DFT results

a-As8Se64Te28 was studied in r²SCAN, where its static dielectric constant equals 14.435.
Within r2SCAN with spin–orbit coupling, Mn1 O1 S1 Sr1 in Cmc21 is found to have a magnetic anisotropy constant of 0.0019 MJ/m³ and a magnetic anisotropy energy of 0.0009 meV per magnetic atom.
A manganese-on-titanium substitution in sillenite Bi12TiO20 (in the growth that favours it most) was studied in r2SCAN with HSE06 band edges, where its formation energy with Fermi level at valence band top (charge 0) equals 0.62 eV.
Holes in TaPtS5 in Cmcm was studied in HSE06 with spin–orbit coupling, where its Seebeck coefficient at 300 K (doping 1e+21 per cm³) equals 8 μV/K.
the ZnSe2(100)/SiC(100) (F-43m) interface was studied in r2SCAN+rVV10, where its shortest distance across equals 2.00 Å.
Within r²SCAN, Ca2Cu4AuAs3 in P-4m2 is found to have a quadrupole coupling size (Au) of 141 MHz and a highest NQR line (Au) of 70.5 MHz.
Within r2SCAN+rVV10 with HSE06 band edges, a film of ZnAl2O4(111) on trigonal GeO2(10-10) is found to have a valence offset (film less substrate) of 0.86 eV and a conduction offset (film less substrate) of 1.47 eV.
Within r2SCAN+rVV10, Cl6 Cs2 Li1 Np1 in Fm-3m is found to have a magnetisation of 0.16 T.
Lu1 O8 Rb1 S2 in P2/c (at 300 K) was studied in r²SCAN, where its frequency below which heat is carried in 100 nm grains (90%) equals 204 cm-1.
Within r²SCAN, a MgEr/AlGaN2(000-1) Schottky junction is found to have an interface energy of -1.64 J/m².
Within r²SCAN, SiC in P3m1 (remark: signs depend on the cell's orientation) is found to have an ions' part of the Pockels coefficient (r51) of -0.24 pm/V, an ions' part of the Pockels coefficient (r22) of -0.20 pm/V and an ions' part of the Pockels coefficient (r33) of 0.63 pm/V.
Within r2SCAN with spin–orbit coupling, p-type transport in Ce1 O3 Sr1 in Pnma is found to have a highest power factor over relaxation time (900 K) of 35 ×10¹⁰ W/(m K² s).
Within r2SCAN with spin–orbit coupling, ZrMnPt6 in P4/mmm is found to have an orbital moments (spins along c, Mn) of 0.026 μB and an orbital moments (spins along a, Mn) of 0.023 μB.
Au1 F5 Pb1 in C2/c was studied in r2SCAN+rVV10, where its field gradient Vzz (Au) equals -13.8 ×10²¹ V/m², its field gradient's asymmetry (Au) equals 0.42, its quadrupole coupling size (Au) equals 182 MHz and its highest NQR line (Au) equals 93.9 MHz.
Ga2 Ir1 Sr8 in C2/m was studied in r²SCAN, where its field gradient Vzz (Ir) equals -5.68 ×10²¹ V/m², its field gradient's asymmetry (Ir) equals 0.46, its quadrupole coupling size (Ir) equals 112 MHz and its highest NQR line (Ir) equals 58.0 MHz.
Cr3 S2 Se2 in C2/m was studied in r2SCAN with spin–orbit coupling, where its magnetic anisotropy constant equals 0.065 MJ/m³, its magnetic anisotropy energy equals 0.018 meV per magnetic atom, its magnetic anisotropy field equals 0.19 T, its magnetic hardness parameter equals 0.33 and its bound on the energy product equals 103 kJ/m³.
Within r²SCAN, 193Ir Mössbauer spectroscopy of Al7 Ir2 Mg3 in C2/c is found to have a quadrupole splitting (Ir) of -0.77 mm/s, a field gradient Vzz (Ir) of -4.59 ×10²¹ V/m² and a field gradient's asymmetry (Ir) of 0.74.
Within r2SCAN with HSE06 band edges, an antimony-on-germanium substitution in pseudowollastonite-type BaGeO3 in C2/c (site 8f at 0.12 0.46 0.25, in the growth that favours it most) is found to have a formation energy with Fermi level at valence band top (charge +1) of -1.55 eV, a formation energy with Fermi level at valence band top (charge 0) of 1.50 eV and a formation energy with Fermi level at valence band top (charge -1) of 4.91 eV.
K4Os2OCl10 in I4/mmm was studied in r2SCAN+rVV10, where its quadrupole coupling size (O) equals 0.280 MHz and its highest NQR line (O) equals 0.084 MHz.
Bi1 Ca1 F1 Se2 in P4/nmm was studied in r2SCAN shifted to the HSE06 gap with spin–orbit coupling, where its refractive index at 589 nm equals 2.66.
Within r2SCAN+rVV10 with HSE06 band edges, O on N's site in ZrNBr in R-3m (remark: further charges may be stable) is found to have a transition level above valence band (+1/0) of 2.27 eV.
Within r2SCAN+rVV10 with HSE06 band edges, a film of PtAs2(100) on Mg3NF3(100) is found to have a valence offset (film less substrate) of 2.75 eV and a conduction offset (film less substrate) of -2.09 eV.
Within r²SCAN, Co3 Zn1 Zr2 in R-3m is found to have a mean spins with what they induce (Co) of 1.23 μB.
Within r²SCAN, Ga1 Ir1 Pd1 Sn1 Sr1 in P4/nmm is found to have a quadrupole coupling size (Ir) of 433 MHz and a highest NQR line (Ir) of 217 MHz.